First-principles data

## Si(100)-(2×1):H with one H per dimer atom, reaction Si-H* + Hf(MeCp)2Me(OMe) → Si-Hf(MeCp)2Me* + MeOH (Hf(MeCp)2Me(OMe) = methoxo(methyl)bis(methylcyclopentadienyl)hafnium), A = 1.18 nm², P = 10 Pa
transition-state theory on HSE06-D3(BJ)//r2SCAN+rVV10 results
remark: r2SCAN+rVV10 missed its lab check on sticking probabilities; a lower path may exist; the saddle may be that of another motion; with estimated vibrations
log10 of the net rate per site in s⁻¹ at 150 °C, ignoring competing reactions: -9.8
log10 of the net rate per site in s⁻¹ at 250 °C, ignoring competing reactions: -8.5
log10 of the net rate per site in s⁻¹ at 350 °C, ignoring competing reactions: -7.7
log10 of the net rate per site in s⁻¹ at 450 °C, ignoring competing reactions: -7.0

## Heusler Ni$_2$ScSn (Fm$\bar{3}$m), r²SCAN geometry
r2SCAN + spin-orbit coupling results
ballistic-limit conductance per cross-sectional area, current crossing the (001) plane: 0.523 ×10¹⁵ S/m²
ballistic-limit conductance per cross-sectional area, current crossing the (110) plane: 0.583 ×10¹⁵ S/m²
ballistic-limit conductance per cross-sectional area, current crossing the (111) plane: 0.611 ×10¹⁵ S/m²

## O at the Σ7 (111) twist grain boundary in fcc Cu, one solute atom per 1.16 nm²
DFT (PBEsol) results
remark: only its sign in r2SCAN was checked against measurements
Rice-Wang change in work of separation per solute atom, solute at its most stable site on either fracture surface (negative if embrittling): -1.21 eV

## underdense amorphous InGaZnO$_4$ of density 4.75 g/cm³, Ga atom (bonded to 4 O at 1.81 to 1.90 Å) (the higher in coupling of 2 such), defect-free, melt-quenched sample 8
r2SCAN with semicore states results
remark: such values missed their lab check; a learned potential made the glass
⁷¹Ga NMR quadrupolar coupling parameter C_Q: 28.3 MHz

## ZrO$_2$ in the tetragonal P42/nmc structure with Mg replacing 3.12% of the cations, charge-balanced by vacancies on 1.56% of the O sites, Zr$_{31}$MgO$_{63}$ SQS supercell, one configuration, matched to the polar phase's (111) plane at +2% biaxial strain, own lowest-energy orientation
HSE06 on r2SCAN+rVV10 geometries results
remark: not checked against measurements; the tetragonal cell is distorted, and is tetragonal only on average
theoretical E$_g$ (counting any defect levels): 5.54 eV

## Au monomer at an A step, the kind with square microfacets, on Au(111)
DFT (PBEsol) results
relative energy of the lower-edge step site (terrace = 0): -0.760 eV

## wurtzite AlN with Zr on 6.25% of the cation sites and compensating vacancies on 2.08% of the cation sites, (0001) film at -3% biaxial strain, one quasi-random Al44Zr3N48 cell
r2SCAN+rVV10 results
cell volume normalised by the number of cation sites: 20.44 Å^3
lattice constant ratio (c/a): 1.656
u$_{avg}$ (wurtzite internal parameter): 0.3771
σ$_∥$ (mean in-plane stress, tensile positive): -14.4 GPa

## gaseous Ru(NH2)3, name: triamidoruthenium
ωB97X-D3(BJ) results
distance from central Ru to ligand N: 1.867 angstrom
angle N-Ru-N: 120 deg

## Hf-doped Sr$_3$Ti$_2$O$_7$ (Ruddlesden-Popper phase, 1 Ti replaced per 2 formula units), stress-free, space group C2, the ideal Ruddlesden-Popper cell's axes a ≤ b
r2SCAN+rVV10 results
remark: this method missed its lab check; the cell is polar, so this may be a frozen ferroelectric's response
soft-mode frequency along the a axis: 63 cm-1
soft phonon frequency for polarization along b: 63 cm-1
soft-mode wavenumber along c: 214 cm-1
soft-mode share of the a-axis lattice permittivity: 0.21
soft-mode fraction of the ionic dielectric constant along b: 0.19
proportion of the ionic dielectric response along c arising from the soft phonon: 0.22

## clean β-Si$_3$N$_4$(10$\bar{1}$0) slab, F atom (bonded to Si of the surface) of reacted HF (split into F (on Si) and H (on N)), at a coverage of 0.76/nm²
r2SCAN ΔSCF on r2SCAN+rVV10 geometries results
remark: not checked against measurements; other products may be lower
F 1s binding energy minus that of F bonded to H in gaseous HF: -2.18 eV
initial-state contribution to the F 1s core-level shift relative to F bonded to H in gas-phase HF: 0.57 eV
final-state term of ΔBE(F 1s) vs. gas-phase HF (reference F bonded to H): -2.75 eV

## LaAlO$_3$ in its perovskite form, (001) film at +1% biaxial strain, space group Imma, pseudocubic axes a ≤ b, single domain at 0 K and fixed strain
DFT-LDA results
remark: not checked against measurements
orientationally averaged static dielectric constant: 26.5
out-of-plane static dielectric constant: 24.2
static relative permittivity along the a axis: 27.6
static relative permittivity along the b axis: 27.6
ε$_c$(0): 24.2

## substitutional S at the Ni site of the Σ5 (210)[001] symmetric tilt grain boundary in CsCl-type NiAl, one Ni atom replaced by solute per 0.73 nm² of GB, 2.7 Å from the boundary plane
r2SCAN meta-GGA results
remark: not checked against measurements
impurity segregation energy with respect to a substitutional lattice site in bulk NiAl (negative if bound): -0.54 eV

## amorphous Al$_2$O$_3$ film surface with an areal OH density of 7.2/nm², reaction Hf(NEtMe)4 → Hf(NEtMe)3* + NEtMe* (Hf(NEtMe)4 = tetrakis(ethylmethylamido)hafnium), surface cell area 2.22 nm²
rev-vdW-DF2//r2SCAN+rVV10 results
remark: r2SCAN+rVV10 missed its lab check on barriers; one patch of a glass that a learned potential made; the slab has a lower form
transition-state level, with the zero of energy at the separated reactants: -0.49 eV

## amorphous phase of In-Ga-Zn-O with 3:2:1 cation stoichiometry, In atom (bonded to 6 O; 3.83 Å from the defect) at an O vacancy holding one H (charge +1; as H on metal; the missing O was bonded to 2 In and 2 Ga; nearest metals In at 2.0 Å, Ga at 2.3 Å, In at 2.3 Å, Ga at 2.4 Å and In at 2.9 Å)
HSE06 on r2SCAN geometries results
remark: such values missed their lab check, which had only other elements; a learned potential made the glass; the sign means little, as η is near 1
¹¹⁵In C_Q: 352 MHz

## gaseous GeH3(OSiMe3), name: (trimethylsiloxy)germane
binary-encounter-Bethe (BEB) theory on Hartree-Fock orbitals with an ωB97M-V threshold results
remark: not checked against measurements
Maxwell-averaged electron ionisation rate coefficient ⟨σv⟩ at T$_e$ = 2 eV: 2.6e-16 m³/s
Maxwell-averaged electron ionisation rate coefficient ⟨σv⟩ at T$_e$ = 3 eV: 2.6e-15 m³/s
Maxwell-averaged electron ionisation rate coefficient ⟨σv⟩ at T$_e$ = 5 eV: 1.9e-14 m³/s
Maxwell-averaged electron ionisation rate coefficient ⟨σv⟩ at T$_e$ = 10 eV: 1.1e-13 m³/s

## slab model of the orthorhombic Pca21 HfO$_2$ (001) surface (free-standing, 3 cation layers), polar c axis, OH⁻ groups added to the positive face and H⁺ ions to the negative face, 1 of each per 26 Å² surface cell
HSE06 on r2SCAN+rVV10 geometries results
remark: this method missed its lab check; sensitive to the arrangement of H; the k-mesh can miss a band edge
ionisation potential from the bulk valence band maximum at the positively polarised face: 7.71 eV
IE from the bulk valence band edge (P⁻ face): 7.97 eV

## gas-phase dissociative electron capture by Mo(CO)2(PH3) to give CO and the rearranged Mo(CO)(PH3)⁻ anion
PBE0-D3(BJ)//ωB97X-D3(BJ) results
remark: not checked against measurements
thermochemical onset at 0 K: 0.53 eV

## InAs (F-43m) with Be on 3.7% of the In sites (6.6×10²⁰ cm⁻³), periodic array of neutral dopants, at the undoped r2SCAN+rVV10 lattice, no spin-orbit coupling
r2SCAN meta-GGA results
remark: not checked against measurements
number of free holes per dopant atom: 1

## first-order saddle point on the gas-phase protolysis pathway from ScCl$_3$ + N$_2$H$_4$ to Sc(NH$_2$NH)Cl$_2$ + HCl, singlet pathway
ωB97X-D3(BJ) results
modulus of the imaginary frequency ω‡: 77 cm-1
total Hirshfeld charge of the reactant 1 fragment: -0.10 e

## pristine Ru(0001), reaction PhCOOH → C7H5O2* + H* (by C-H scission; PhCOOH = benzoic acid), A = 1.01 nm², P = 10 Pa
transition-state theory on rev-vdW-DF2//r2SCAN+rVV10 results
remark: this method missed its lab check on sticking probabilities; assumes that the H is carried off; with estimated vibrations
log10 of the net rate per site in s⁻¹ at 150 °C, ignoring competing reactions: 4.2
log10 of the net rate per site in s⁻¹ at 250 °C, ignoring competing reactions: 4.3
log10 of the net rate per site in s⁻¹ at 350 °C, ignoring competing reactions: 4.3
log10 of the net rate per site in s⁻¹ at 450 °C, ignoring competing reactions: 4.2

## amorphous phase of In-Ga-Zn-O with 10:1:1 cation stoichiometry, Zn atom (bonded to 4 O; to 5 O without the defect; 3.96 Å from the defect) at an O vacancy (charge 0; the missing O was bonded to 2 In and 1 Ga; nearest metals In at 1.7 Å, In at 1.8 Å, Ga at 2.2 Å, In at 3.6 Å and Zn at 3.8 Å)
HSE06 on r2SCAN geometries results
remark: such values missed their lab check; a learned potential made the glass; it may ionize in a larger cell
⁶⁷Zn NMR quadrupolar coupling parameter C_Q: 31.5 MHz

## w-AlN:Cr with Cr at 41.7% of cation sites, fully relaxed, one Al$_{28}$Cr$_{20}$N$_{48}$ SQS, uniform switching through the layered hexagonal (P6_3/mmc) structure
r2SCAN+rVV10 results
remark: an electronic state is unsure
volume per cation site at the transition state: 20.63 Å^3
axial ratio c/a at the transition state: 1.317

## gas-phase reaction Ti(OMe)4(NH2Me) → Ti(OMe)4 + MeNH2
PBE0-D3(BJ) results
remark: not checked against measurements
BDE at 298 K: 52.1 kJ mol⁻¹
entropy change of the reaction at 298 K and 1 bar: 172 J/(mol K)

## Ca2InN (Cmcm), r2SCAN structure, axes a < c < b
r2SCAN + spin-orbit coupling + Boltzmann transport with a constant relaxation time results
remark: the same calculation in r2SCAN missed its lab check on Hall coefficients for a constant mean free path; so anisotropic that a polycrystal's value can lie far from the mean; numerically unsure, as it hardly conducts in one direction
ordinary Hall effect (OHE) coefficient in a weak a-axis magnetic field at 295 K (negative for electrons): 9.11 ×10⁻¹⁰ m³/C
ordinary R$_H$ (B ∥ b, B → 0, 295 K): 7.67 ×10⁻¹⁰ m³/C
weak-field ordinary Hall constant at 295 K for a c-axis field (positive if hole-like): -0.161 ×10⁻¹⁰ m³/C
ordinary R$_H$ at 295 K (low-field limit, directional average, negative if electron-like): 5.54 ×10⁻¹⁰ m³/C

## SiCl$_2$SiCl$_3$/IrSi(011), Si-terminated, axes b < a < c
rev-vdW-DF2 results
remark: some starts fell apart, so it may be short-lived
shortest adsorbate-to-substrate Cl–Si bond distance: 2.40 angstrom
shortest adsorbate-to-substrate Si–Ir bond distance: 2.35 angstrom
longest Cl–Si bond in the adsorbed species: 2.31 angstrom
intramolecular Si–Si bond length of the adsorbed species: 2.40 angstrom

## one Hf atom on free-standing monolayer 1T-PtS2 with one S vacancy in the upper face
RPBE on r2SCAN+rVV10 geometries results
remark: the same calculation in r2SCAN+rVV10 missed its lab check; a lower state that displaces an atom of the sheet isn't counted; a site away from the opening is lower
adsorption energy at the most stable site, relative to the isolated atom (positive = bound): 7.19 eV
energy relative to an adatom on the pristine sheet at its deepest site: -2.50 eV

## dissociative ionization of gaseous CrO by electron impact to give Cr + O⁺ + 2 e⁻
PBE0-D3(BJ)//ωB97X-D3(BJ) results
remark: not checked against measurements
thermochemical onset at 0 K: 17.96 eV

## wurtzite GaN, F replacing N neighboring F replacing N, charge +2, C1 symmetry, atom: the defect's F with the longer distance to its nearest Ga, with 3 Ga and 1 F as neighbours
r2SCAN meta-GGA results
highest local vibrational mode (LVM) frequency with only this atom allowed to move: 332 cm-1
Einstein-oscillator wavenumber ν̃_E for one atom vibrating along its second-stiffest axis in an otherwise rigid lattice: 257 cm-1
lowest vibrational wavenumber from the single-atom partial Hessian (all other atoms frozen): 227 cm-1

## gas-phase reaction BiCl3 + HF → BiFCl2 + HCl
PBE0-D3(BJ) results
remark: not checked against measurements
reaction enthalpy at 298 K: 36.2 kJ mol⁻¹
entropy change of the reaction at 298 K and 1 bar: 12 J/(mol K)

## 4H-SiC(0001), with one H on each top Si atom, band of the bend of SiH bonded to three C (8 modes per cell) at the reacting site after the step Si-H* + MoO2Cl2 → Si-MoO2Cl* + HCl, 1.0 nm² cell
r2SCAN+rVV10 results
remark: not checked against measurements; the product may have lower forms; less sure, as it couples to atoms that were held
per-cell infrared absorption intensity for light polarized normal to the surface: 0.6 km/mol

## MoN (Pnma), W migration by the interstitial mechanism, axes b < c < a
optB86b-vdW on r2SCAN geometries results
remark: not checked against measurements; the perfect host can distort, which makes this less sure
activation energy for migration in the [010] direction: 2.45 eV
3D migration barrier: 2.62 eV
formation energy of the highest transition state for W migration, referenced to bulk W: 11.06 eV
energy of the true interstitial relative to the lowest-energy configuration, in which it occupies a host site: 0.29 eV
direct interstitial hopping barrier (no intermediate substitutional configuration): 2.59 eV

## CGe$_3$Y$_5$ (P6$_3$/mcm), r²SCAN geometry
r2SCAN + Boltzmann transport with a constant mean free path results
remark: this method missed its lab check; so anisotropic that a polycrystal's value can lie far from the mean
ordinary Hall effect (OHE) coefficient in a weak a-axis magnetic field at 295 K (negative for electrons): 8.03 ×10⁻¹⁰ m³/C
weak-field ordinary Hall constant at 295 K for a c-axis field (positive if hole-like): -38.2 ×10⁻¹⁰ m³/C
ordinary R$_H$ at 295 K (low-field limit, directional average, negative if electron-like): -7.37 ×10⁻¹⁰ m³/C